Simulation summary

We ran DFT (PBEsol) on monoclinic BrClH<sub>2</sub>K<sub>4</sub> (space group P2/m) (at 6 GPa) (remark: without LO-TO splitting) and found that its highest zone-center phonon is 829 cm-1. We ran r2SCAN meta-GGA on orthorhombic Al<sub>3</sub>As<sub>2</sub>GaP<sub>2</sub> (space group Amm2) (+1.6% uniaxial strain along [100]) (remark: without LO-TO splitting) and found that its highest zone-center phonon is 421 cm-1. When rhombohedral Cl<sub>6</sub>LaRb<sub>3</sub> (space group R-3) is calculated with r2SCAN meta-GGA (remark: without LO-TO splitting), the highest zone-center phonon is 249 cm-1. We ran DFT (PBEsol) on cubic InLaYZn (space group F-43m) (remark: without LO-TO splitting) and found that its highest zone-center phonon is 136 cm-1. We ran r2SCAN meta-GGA on orthorhombic F<sub>4</sub>GeMg (space group Amm2) (remark: without LO-TO splitting) and found that its highest zone-center phonon is 430 cm-1. We ran PET-MAD-S 1.6 (machine-learned potential) on rhombohedral CuPSnTe (space group R3m) (on the lattice of CuSnAsTe) (remark: without LO-TO splitting) and found that its highest zone-center phonon is 316 cm-1. When trigonal Al<sub>2</sub>In<sub>2</sub>LaY (space group P-3m1) is calculated with DFT (PBEsol) (remark: without LO-TO splitting), the highest zone-center phonon is 283 cm-1. We ran DFT (PBEsol) on hexagonal CuN<sub>2</sub>Ti<sub>3</sub> (space group P6<sub>3</sub>/mmc) (remark: without LO-TO splitting) and found that its highest zone-center phonon is 591 cm-1. We ran r2SCAN meta-GGA on tetragonal Ag<sub>2</sub>Au (space group I4/mmm) (remark: without LO-TO splitting) and found that its highest zone-center phonon is 151 cm-1. We ran r2SCAN meta-GGA on rock-salt CNb (+2.25% uniaxial strain along [111]) (remark: without LO-TO splitting) and found that its highest zone-center phonon is 500 cm-1. As measured, unstrained CNb (Fm-3m) has a zone-centre TO phonon of 17 THz, or 567 cm⁻¹ (zone-centre optical mode, TO and LO not distinguished). When tetragonal Mo<sub>8</sub>Ta (space group I4/mmm) (+0.75% shear strain between [001] and [100]) is calculated with MACE-MPA-0 (machine-learned potential) (remark: without LO-TO splitting), the highest zone-center phonon is 258 cm-1. We ran DFT (PBEsol) on orthorhombic Nb<sub>2</sub>Ti<sub>6</sub>VZn<sub>3</sub> (space group Cmmm) (+2.4% biaxial strain in the (001) plane) (remark: without LO-TO splitting) and found that its highest zone-center phonon is 252 cm-1. We ran SevenNet-0 (machine-learned potential) on orthorhombic ordered Sn<sub>0.5</sub>Ge<sub>0.5</sub>S<sub>2</sub> (space group Cmmm) (remark: without LO-TO splitting) and found that its highest zone-center phonon is 359 cm-1. When orthorhombic B<sub>3</sub>InP<sub>2</sub>Sb<sub>2</sub> (space group Cmm2) is calculated with PET-OMAD-S (machine-learned potential) (remark: without LO-TO splitting), the highest zone-center phonon is 814 cm-1. We ran r2SCAN meta-GGA on orthorhombic Ir<sub>5</sub>V (space group Cmmm) (remark: without LO-TO splitting) and found that its highest zone-center phonon is 248 cm-1. We ran PET-MAD-S 1.6 (machine-learned potential) on cubic MoNbW<sub>2</sub> (space group Fm-3m) (remark: without LO-TO splitting) and found that its highest zone-center phonon is 209 cm-1.